B11 TiAu (P4/nmm, No. 129), As atom occupying a Ti lattice site (AsTi), 1/16 substitution by r2SCAN meta-GGA => energy of substitution 1.02 eV
Mg2HfZrN4 (P2/m, No. 10), Y atom occupying a Zr lattice site (YZr), 1/4 substitution by SOGGA => energy of substitution 2.20 eV
Ti3AlC (R-3m), Br substituting for C, 1 in 7 by DFT-LDA (remark: doubtful: it includes the strain energy of another functional's geometry) => energy of substitution 4.45 eV
MgScGa (P31m, No. 157), Sn atom occupying a Ga lattice site (SnGa) (next to 6 Mg and 3 Sc), 1/9 substitution by r2SCAN+SOC => energy of substitution 0.37 eV
CaNi5In (C2/m, No. 12), Ag atom occupying a Ni lattice site (AgNi) (6-fold site), 1/30 substitution by DFT (PBEsol) => energy of substitution 0.40 eV
AlB2-type HfB2 (P6/mmm, No. 191), Zr atom occupying a Hf lattice site (ZrHf), 1/8 substitution by DFT (PBEsol) => energy of substitution 0.05 eV
CN (Pnnm), Be substituting for N, 1 in 16 by r2SCAN meta-GGA => energy of substitution 2.41 eV
GaGeO3 (P-31m), Al substituting for Ga, 1 in 6 by WC (remark: doubtful: it includes the strain energy of another functional's geometry) => energy of substitution -3.00 eV
Nb4SiC2P (P-6m2, No. 187), As atom occupying a Si lattice site (AsSi), 1/4 substitution by r2SCAN meta-GGA => energy of substitution -0.59 eV
BaGa4O7 (C2/c, No. 15), F atom occupying an O lattice site (FO) (site 3 of 4), 1/14 substitution by r2SCAN+D4 (remark: doubtful: it includes the strain energy of another functional's geometry) => energy of substitution 1.16 eV
Pt3AuSb8 (R-3, No. 148), Si atom occupying a Sb lattice site (SiSb) (next to 1 Au, 2 Pt and 1 Sb), 1/16 substitution by r2SCAN+SOC (remark: doubtful: it includes the strain energy of another functional's geometry) => energy of substitution 0.24 eV
alpha-As2Se3, Te atom occupying a Se lattice site (TeSe) (site 1 of 3), 1/24 substitution by optPBE-vdW => energy of substitution 0.36 eV
LiSr3Be3B3O9F4 (R3m, No. 160), S atom occupying a F lattice site (SF) (3-fold site), 1/8 substitution by HSE06 hybrid DFT (remark: doubtful: it includes the strain energy of another functional's geometry) => energy of substitution 7.57 eV
Nb2TiSe6, As substituting for Se (next to 1 Nb and 2 Ti) in a sheet, 1 in 18 by DFT-LDA (remark: doubtful: it includes the strain energy of another functional's geometry) => energy of substitution 1.38 eV
Ni9Sn2Sb (P4/mmm, No. 123), Au atom occupying a Ni lattice site (AuNi) (site 4 of 4), 1/36 substitution by MACE-MPA-0 (machine-learned potential) => energy of substitution 0.83 eV
Bi3InSe6 (Cm), Hf substituting for Bi (site 1 of 3), 1 in 9 by r2SCAN+D3(BJ)-ATM (remark: doubtful) => energy of substitution -2.25 eV
Ga4Al4Te3Se5 (P3m1), Cl substituting for Se (site 2 of 5), 1 in 20 by rVV10 (remark: doubtful) => energy of substitution 0.45 eV
SnZrNb2S8 (P3m1), Cu substituting for Sn, 1 in 4 by rev-vdW-DF2 (remark: doubtful: it includes the strain energy of another functional's geometry) => energy of substitution 1.85 eV
InVO4-V, Bi atom occupying an In lattice site (Bi_In), 1/4 substitution by r2SCAN+rVV10 => energy of substitution 1.43 eV
C15 LaRh2, Ag atom occupying a Rh lattice site (AgRh), 1/16 substitution by r2SCAN+rVV10 => energy of substitution 0.83 eV
Y3Pd2Sn3 (P31m, No. 157), Cd atom occupying a Pd lattice site (CdPd), 1/6 substitution by DFT (PBEsol) (remark: doubtful: this method may have relaxed the cell to another structure than the given one) => energy of substitution 1.53 eV
tellurobismuthite (Bi2Te3), Se atom occupying a Te lattice site (SeTe) (6-fold site), 1/21 substitution by rVV10 => energy of substitution -0.25 eV
MgAu7Al2 (Fmmm, No. 69), Ag atom occupying an Au lattice site (AgAu) (11-fold site), 1/21 substitution by OFR2 (remark: doubtful: it includes the strain energy of another functional's geometry) => energy of substitution 0.36 eV
ferroelectric LiNbO3, Ca atom occupying a Nb lattice site (CaNb), 1/8 substitution by DFT (PBEsol) => energy of substitution 7.87 eV